r²SCAN+rVV10 run on amorphous HfO2 with 6.7 OH/nm², reaction [C6H6N]* + Hf(OiPr)4 → OiPr* + [C6H6N]Hf(OiPr)3 (Hf(OiPr)4 = tetraisopropoxohafnium) at a full inhibitor layer of aniline (bound by aniline + OH* → C6H6N* + H2O; 4.2 per nm²), less one molecule per cell,, 1.19 nm² cell (remark: not checked against measurements; one patch of a glass that a learned potential made; the separated products may be too high) finished: energy of the separated products relative to the separated reactants = 0.22 eV
rev-vdW-DF2//r²SCAN+rVV10 run on amorphous TiO2 with 4.1 OH/nm², reaction O-H* + TiCl4 → O-TiCl3* + HCl at a full inhibitor layer of acetylacetone (enol) (bound by Hacac + OH* → C5H7O2* + H2O; 2.0 per nm²), 1.46 nm² cell (remark: not checked against measurements; one patch of a glass that a learned potential made) finished: energy of the separated products relative to the separated reactants = -0.15 eV
RPBE//r²SCAN+rVV10 run on bare W(110) surface, reaction C5H14NSi* + H2 → SiMe3(NMe2) + H* at a full inhibitor layer of (dimethylamino)trimethylsilane (bound by SiMe3(NMe2) → SiC5H14N* + ½ H2; 2.0 per nm²), 1.48 nm² cell (remark: r2SCAN+rVV10 missed its lab check on layers' densities and losses) finished: adsorbed-product state energy with respect to the isolated reactants = -0.53 eV, energy of the separated products relative to the separated reactants = -1.45 eV, gaseous product desorption energy = -0.92 eV
rev-vdW-DF2//r²SCAN+rVV10 run on amorphous MoO3 with 4.1 OH per nm² (a model of molybdenum's native oxide), carrying the product of Ru(dmbd)(CO)3 → Ru(dmbd)(CO)2* + CO, reaction Ru(dmbd)(CO)2* + H2 → Ru(dmbd)(CO)(H2)* + CO, 1.46 nm² cell (remark: not checked against measurements; one patch of a glass that a learned potential made; the precursor's own reaction is doubtful) finished: energy of the separated products relative to the separated reactants = 1.28 eV
r²SCAN+rVV10 run on Mo(110)-(2×1)-O (0.5 ML, threefold hollow sites), reaction HfCp(NMe2)3 → Hf(NMe2)3* + C5H5* (HfCp(NMe2)3 = (cyclopentadienyl)tris(dimethylamido)hafnium), 1.12 nm² cell (remark: not checked against measurements) finished: energy change from isolated reactants to adsorbed products, surface annealed = -2.37 eV
optB88-vdW//r²SCAN+rVV10 run on disordered RuO2 layer on Ru(0001), with 3.8 OH per nm² (a model of ruthenium's native oxide), reaction C6H6N* + H2O → aniline + OH* at a full inhibitor layer of aniline (bound by aniline + OH* → C6H6N* + H2O; 3.8 per nm²), 1.57 nm² cell (remark: r2SCAN+rVV10 missed its lab check on layers' densities and losses; its electronic state is in doubt; one patch of a glass that a learned potential made) finished: adsorbed-product state energy with respect to the isolated reactants = 0.12 eV, energy of the separated products relative to the separated reactants = 0.97 eV
rev-vdW-DF2//r²SCAN+rVV10 run on hydrogen-terminated silicon (110) surface with one H atom on each topmost Si, reaction Si-H* + MoOCl4 → Si-(MoOCl4·H)*, 1.25 nm² cell (remark: not checked against measurements) finished: adsorbed-product state energy with respect to the isolated reactants = -0.23 eV
rev-vdW-DF2//r²SCAN+rVV10 run on bare cubic TaN(100), distorted, reaction HfCp2Cl2 → Hf(C5H5)Cl2* + C5H5* (HfCp2Cl2 = dichlorobis(cyclopentadienyl)hafnium), 1.54 nm² cell (remark: not checked against measurements; a structure isn't fully relaxed; its electronic state is in doubt; the ideal slab's distortion is peculiar to this cell) finished: energy change from isolated reactants to adsorbed products, surface annealed = -2.50 eV